Simulation summary

With r2SCAN on HSE06 geometries, we obtain for a nearest-neighbor Mg_Zr–N_O pair in monoclinic ZrO2 (charge 0, spin 1/2, on the O site with 3 Zr at a mean 2.09 Å, about C1 symmetry) a net spin on all the Mg atoms of 0.01 electrons, a net spin on all the N atoms of 0.69 electrons, a net spin on all the O atoms of 0.30 electrons and a net spin on all the Zr atoms of 0.00 electrons. Calculations on a Br atom (bonded to Ti, and to 2 Rh of the surface; one of 2 alike) of intact adsorbed TiBr4 on clean Rh(111) (coverage 1.01 per nm²) with r2SCAN ΔSCF on r2SCAN+rVV10 geometries (remark: not checked against measurements; partly dissociated, with a bond stretched by over 18%) yield a core-level Br 3d5/2 binding-energy shift (relative to Br bonded to Ti in gaseous TiBr4, after adding the adsorbate-free surface's work function) of -1.86 eV, an initial-state part of the Br 3d5/2 shift (relative to Br bonded to Ti in gaseous TiBr4, after adding the adsorbate-free surface's work function) of 0.71 eV and a final-state (screening) part of the Br 3d5/2 shift (relative to Br bonded to Ti in gaseous TiBr4, after adding the adsorbate-free surface's work function) of -2.57 eV. Calculations on ferroelectric orthorhombic (Pca2_1) Hf0.5Zr0.5O2(111) sandwiched between short-circuited Ir(111) electrodes (6 cation planes thick, ordered alloy, fcc Ir strained to fit the film, abrupt single-domain model, polarization counted from cubic fluorite, polarized from bottom to top, with one O vacancy just above cation plane 4 from the bottom (by its place in the cubic fluorite), on a site that is fourfold in the bulk, one per 45 Å², neutral cell) with PBEsol on r2SCAN+rVV10 geometries (remark: not checked against measurements) yield a vacancy formation energy (relative to O2 at 0 K, uncorrected) of 5.88 eV. Calculations on an O atom (bonded to 3 In and 1 Zn; 3.55 Å from the defect) at interstitial H (charge +1; as a hydroxyl; nearest metals Ga at 2.4 Å, Zn at 2.4 Å, Zn at 2.7 Å, In at 3.0 Å and In at 3.2 Å) in amorphous In-Ga-Zn oxide (In:Ga:Zn = 3:1:1) with DFT-r2SCAN (remark: not checked against measurements; a learned potential made the glass; without the cell's charged background, about 0.2 eV higher per unit of positive charge; with the core hole its sign may differ) yield an initial-state O 1s binding-energy shift (relative to its element's mean in the defect-free film) of 0.10 eV and an initial-state O 1s binding-energy shift (relative to the same atom without the defect) of 0.01 eV. With DFT-r2SCAN, we obtain for the point defect La_Al in alpha-Al2O3 in R-3c, #167 (net spin 1 μB at charge +1 and 0 μB at charge 0) (remark: such values missed their lab check) an effective phonon energy (charge +1, along the +1/0 configuration coordinate) of 39 meV, a relaxation energy (charge 0, from the geometry of charge +1) of 0.72 eV, a Huang Rhys factor (charge 0, from the geometry of charge +1) of 11, an effective phonon energy (charge 0, along the +1/0 configuration coordinate) of 46 meV and an emission width at 0 K (electron capture at charge +1) of 0.58 eV. Calculations on the band of the rock of CH3 bonded to N (the lower in wavenumber of 2 such; one mode per cell) at the reacting site after the step (O)2Hf(NEtMe)2* + H2O → (O)2Hf(NEtMe)(OH)* + HNEtMe (earlier: Hf(NEtMe)4 binds at O-H and loses NEtMe as HNEtMe, then the grafted group loses NEtMe as HNEtMe to another O-H) on amorphous SiO2 with 4.1 OH per nm² (1.5 nm² cell) with rev-vdW-DF2 (remark: such values missed their lab check in r2SCAN+rVV10; one small patch, and a learned potential made the glass; the product may have lower forms) yield a harmonic wavenumber of 1093 cm-1. Calculations on Pt(MeCp)Me3 adsorbed on aminated monoclinic HfO2(001), with 3.8 bridging NH2 and 3.8 bridging OH per nm² (coverage 0.95 per nm², intact) with r2SCAN+rVV10 (remark: not checked against measurements; the surface is metastable, as it has a lower form) yield an adsorption energy (negative if bound) of -0.71 eV. With RPBE//rev-vdW-DF2, we obtain for the CHC(O)CCHO + O → CC(O)CCHO + OH reaction with all species adsorbed on Ir(100) (remark: a lower minimum lies just before the saddle) an activation barrier from the separately adsorbed reactants of 0.79 eV. Calculations on Ti migration by the interstitial mechanism in Mo2C in Pbcn (axes a < c < b) with DFT-r2SCAN yield a Bader charge of Ti (at the transition state) of 1.10 e, a magnetic moment of Ti (at the transition state) of 0 μB, a relaxation volume (at the transition state) of 16.1 Å³, a shortest Ti-C distance (at the transition state) of 2.27 Å and a shortest Ti-Mo distance (at the transition state) of 2.31 Å. Calculations on a Ga atom (with a share of the trapped electrons; neighbours O at 1.92, 1.94 and 1.95 Å; nearest metal Zn at 2.51 Å; 1.69 Å from the defect) at an O vacancy holding one H (charge -1; as H on metal; the missing O was bonded to 1 Ga and 2 Zn; nearest metals Zn at 1.6 Å, Ga at 1.7 Å, Zn at 2.1 Å, Zn at 3.2 Å and Ga at 3.3 Å) in amorphous mixed oxide of indium, gallium and zinc in the atomic proportions 1:1:2 with r2SCAN ΔSCF (remark: not checked against measurements; a learned potential made the glass; it may ionize in a larger cell; metals trap two of the electrons, and in HSE06 such forms are almost never as stable as charge +1; without the cell's charged background, about 0.2 eV higher per unit of positive charge) yield a core-level Ga 2p binding-energy shift (relative to its element's mean in the defect-free film) of -0.85 eV. With HSE06 on r2SCAN+rVV10 geometries, we obtain for scandium-doped Hf0.5Zr0.5O2 in the polar Pca2_1 phase, Sc on 12.5% of cation sites with compensating V_O on 3.12% of O sites ((001) film at 0% biaxial strain, one quasi-random Hf14Zr14Sc4O62 cell, uniform polarization reversal through the tetragonal structure) (remark: not checked against measurements) a switching barrier of 26.3 meV per formula unit. With DD-PBE0 on HSE06 geometries, we obtain for Tc on Ga's site in β-Ga2O3 in C2/m (charge +2, spin 1, on the Ga site with 6 O at a mean 2.00 Å, about C1 symmetry, nucleus: Tc with 6 O at 1.84 to 2.05 Å, part of the defect and with the most spin) a net spin on the atom (in its Voronoi cell) of 1.599 electrons. With TASK on r2SCAN geometries, we obtain for zinc-doped GaAlAs2 (P-4m2) containing 6.8×10²⁰ cm⁻³ of substitutional Zn_Ga (6.25% of that sublattice) (ordered alloy, periodic array of neutral dopants, at the undoped r2SCAN lattice, no spin-orbit coupling) (remark: not checked against measurements) a Fermi level below the valence band edge (undoped host with as many holes in rigid bands) of 0.192 eV and a density of states at the Fermi level (undoped host with as many holes in rigid bands) of 5.7e+21 per eV per cm³. With r2SCAN+rVV10, we obtain for W(NtBu)2(NMe2)2 adsorbed on bare In0.5Ga0.5As(110) (coverage 0.51 per nm², intact) (remark: this method missed its lab check; the alloy is an ordered stand-in) an adsorption energy (negative if bound) of -1.48 eV. Calculations on an ordered monolayer of the sulfonic acid C12H26O3S (R-SO3H → RSO3* + H*, R = dodecyl, H* on a surface anion) on clean GaN(10-10) (3.04 molecules per nm², 1 per cell) with rev-vdW-DF2 (remark: this kind of calculation missed its lab check) yield a monolayer thickness (from the uncoated surface's top atom to the molecules', not counting H) of 11.7 Å. With rev-vdW-DF2//r2SCAN+rVV10, we obtain for the reaction O(g) → O(surface) on Nb(110) surface carrying 19.6 adsorbed oxygen atoms per nm², with no termination before adsorption (0.92 nm² cell) (remark: r2SCAN+rVV10 missed its lab check; a rebuilt layer, which a real surface needn't reach) a mean reaction energy (from zero up to this coverage) of -7.67 eV. With DFT-HSE06, we obtain for a V_O complex with 2 N replacing 2 neighboring O, near the a-Al2O3/a-InGaZnO4 interface (0.4 Å into the amorphous Al2O3 from interface 2) (remark: one site in one model; includes a wider rearrangement of the stack; a lower state of another sort isn't counted; an unsure charge correction; a lower structure may be missing; involves a charge at which two N have bonded as N2 or its anion; not checked against measurements) a passivation reaction energy (negative if exothermic) exchanging atoms with N2 molecules and O2 molecules (Fermi level at mid-gap of amorphous InGaZnO4) of 4.00 eV. Calculations on the band of the Al-O stretch of OH bonded to Al and Hf (one mode per cell) at the reacting site after the step O-H* + HfCl4 → O-HfCl3* + HCl on AlN(10-10), with one OH on each top Al and one H on each top N (0.9 nm² cell) with rev-vdW-DF2 (remark: the product may have lower forms) yield a mean length of the stretching bonds of 1.787 Å. With rev-vdW-DF2, we obtain for the band of the C-H stretch of CH3 bonded to N (the 2nd highest in wavenumber of 4 such; 4 modes per cell) at the reacting site after the step Ti(NMe2)4 → Ti(NMe2)3* + NMe2* on clean Ru(0001) (1.0 nm² cell) (remark: such values missed their lab check in r2SCAN+rVV10; the product may have lower forms) a harmonic wavenumber (intensity-weighted mean) of 2881 cm-1. With binary-encounter-Bethe (BEB) theory on Hartree-Fock orbitals with an ωB97M-V threshold, we obtain for gaseous ICl (name: iodine monochloride) (remark: this method missed its lab check) a peak total electron-impact ionization cross section of 8.41 Å². Calculations on an In atom (with a share of the trapped electrons; neighbours O at 2.04, 2.09 and 2.11 Å; nearest metal In at 2.88 Å; 1.65 Å from the defect) at an O vacancy (charge 0; the missing O was bonded to 3 In; nearest metals In at 1.6 Å, In at 1.7 Å, In at 2.0 Å and In at 3.8 Å) in non-crystalline In-Zn oxide of metal composition In:Zn = 5:1 with DFT-r2SCAN (remark: not checked against measurements; a learned potential made the glass; with the core hole its sign may differ) yield an initial-state In 1s binding-energy shift (relative to its element's mean in the defect-free film) of 0.47 eV and an initial-state In 1s binding-energy shift (relative to the same atom without the defect) of 0.80 eV. With B3LYP-D4/C-PCM with no outer waters, we obtain for the [WO3(C6H5O)(OH)]²⁻ anion in water (distorted trigonal bipyramidal, singlet, ligand bound by 1 phenolic O; ligand, in any protonation state: phenolate) a bond length from W to the ligand's phenolic O of 2.190 Å, a shortest bond length from W to oxo of 1.778 Å, a longest bond length from W to oxo of 1.784 Å and a bond length from W to hydroxide of 2.000 Å. Calculations on an ordered alloy formed by replacing 1 out of every 16 W atoms with Te in W in Im-3m, #229 (neutral W15Te cell of symmetry Pm-3m) with DFT-PBEsol yield a mean lattice constant a (of the host's cell) of 3.168 Å. With r2SCAN+rVV10 with PBEsol's Born charges and ε∞, we obtain for SrTiO3 (perovskite, 8 f.u. cell, 6 Ca in place of Sr, 6 Zr in place of Ti) (one quasi-random cell, stress-free, space group P1, pseudocubic axes a ≤ b ≤ c, single domain at 0 K and fixed strain) (remark: this method missed its lab check; the perovskite cell's tilts and polarity may come from its cation order; the cell is polar, so this may be a frozen ferroelectric's response; omits the quantum motion that keeps real SrTiO3 non-polar) a mean static permittivity of 46.3, a static permittivity along a of 62.4, a static permittivity along b of 45.5 and a static permittivity along c of 30.9. Calculations on the reaction Cu(acac)2* → Cu(CH3C(O)CHC(CH2)O)(acac)* + H* on Al-terminated θ-CuAl2(001) (acac: acetylacetonate) with rev-vdW-DF2 (remark: it probably has a faster way to split) yield a zero-point correction to the forward barrier of -0.17 eV. Calculations on an O atom (bonded to 3 In and 1 Zn; 3.24 Å from the defect) at interstitial H (charge +1; as a hydroxyl; nearest metals Zn at 2.4 Å, In at 2.5 Å, Zn at 2.7 Å, In at 2.8 Å and Ga at 2.8 Å) in amorphous mixed oxide of indium, gallium and zinc in the atomic proportions 3:1:2 with HSE06 on r2SCAN geometries (remark: such values missed their lab check; a learned potential made the glass) yield a quadrupole coupling C_Q of ¹⁷O of -1.72 MHz. Calculations on a nearest-neighbor C_Si–Cl_C pair in 4H-SiC (on the hexagonal site of C and the quasi-cubic site of Si, net spin 1 μB at charge +2 and 0 μB at charge +1, in a metastable form at charge +2) with HISS (remark: such values missed their lab check) yield a relaxation energy (charge +2, from the geometry of charge +1) of 0.82 eV, a Huang Rhys factor (charge +2, from the geometry of charge +1) of 12, an effective phonon energy (charge +2, along the +2/+1 configuration coordinate) of 63 meV, a relaxation energy (charge +1, from the geometry of charge +2) of 0.52 eV, a Huang Rhys factor (charge +1, from the geometry of charge +2) of 8.2 and an effective phonon energy (charge +1, along the +2/+1 configuration coordinate) of 58 meV. Calculations on the H-loss step SiHCH3* → SiCH3* + H* on the ScSi(010) slab (Sc/Si-terminated, bulk cell edges c < a < b) with optB88-vdW//rev-vdW-DF2 (remark: not checked against measurements) yield a reaction energy (each species adsorbed separately) of -0.18 eV. Calculations on the reaction Co(CO)4* → Co(CO)3* + CO* on Si-terminated CoSi2(111) precovered with 8.1 Cl per nm² (1.12 nm² cell) with harmonic transition-state theory on RPBE//rev-vdW-DF2 (remark: the surface itself rearranges; may be too fast, as any rise to the separated fragments isn't counted) yield a log10 of the reaction probability per collision from the gas (300 °C, if the layer doesn't block it) of -17.1. With PBEsol on HSE06 geometries, we obtain for N on O's site next to a vacancy of In in bixbyite In2O3 in Ia-3 (charge +1, spin 1/2, on the In site with 6 O at a mean 2.19 Å, about C1 symmetry, nucleus: In with 5 O at 2.09 to 2.24 Å, 3.45 Å from the atom with the most spin) (remark: this charge is never the stable one) a quadrupole coupling eQVzz/h of ¹¹⁵In of -144 MHz and a net spin on the atom (in its Voronoi cell) of 0.004 electrons. Calculations on an ordered monolayer of the phosphonic acid C8H19O3P (R-PO(OH)2 → RPO3H* + H*, R = octyl, H* on a surface anion) on bare La2O3(0001) in its hexagonal polymorph (2.99 molecules per nm², 2 per cell) with rev-vdW-DF2 (remark: protons moved, so the layer isn't quite the equation's product; includes a rearrangement of the surface) yield a number of gauche bonds in the tails of 0 per cell, a mean number of bonds to the surface of 6.5 per molecule and a mean bond length from the molecule's O to the surface's La of 2.67 Å. With LAK with a full core hole on r2SCAN geometries, we obtain for an O atom (of a hydroxyl; neighbours Ga at 1.83 Å (which has 4 O), In at 2.18 Å (5 O); H at 0.986 Å; 0.99 Å from the defect) at interstitial H (charge +1; as a hydroxyl; nearest metals Ga at 2.3 Å, Ga at 2.5 Å, Zn at 2.6 Å, In at 2.7 Å and Zn at 3.2 Å) in amorphous mixed oxide of indium, gallium and zinc in the atomic proportions 2:2:1 (1 eV broadening, energy scale calibrated to ZnO's measured peak) (remark: not checked against measurements; a learned potential made the glass) a peak cross-section of the O K-edge absorption (the only peak) of 1.66 Mb.